Calculated properties

When AgHg2GaSeS3 (Cm, No. 8) is calculated with DFT-r2SCAN, the formation energy per atom is -0.4 eV per atom.

We ran DFT-HSE06 on Au substituting for Si in chalcopyrite MgSiAs2 (I-42d) (6.25% Au) (remark: doubtful) and found that its total spin magnetic moment of the cell is 1 μB.

When the HfZr3NbN5(010) surface (Imm2, No. 44) (4.5 Å thick) is calculated with DFT-r2SCAN, the electronic density of states near the Fermi level (within about 0.2 eV) is 0.479 states/eV per atom.

We ran DFT-PBEsol on tantalum incorporated on the yttrium sublattice in LaY2In9 (P4/mmm, No. 123) (substitution level 1/4) (remark: doubtful) and found that its substitution energy is 3.2 eV.